DFT results

r2SCAN gives Au at the Σ5 symmetric tilt grain boundary on the (210) plane with [001] tilt axis in fcc Cu (areal solute density 1/0.86 nm⁻²) (remark: not checked against measurements) a solute segregation energy at the as-cleaved fracture surface, no redistribution to more stable sites, relative to a substitutional site in bulk Cu (negative means attraction to the surface) of -0.64 eV.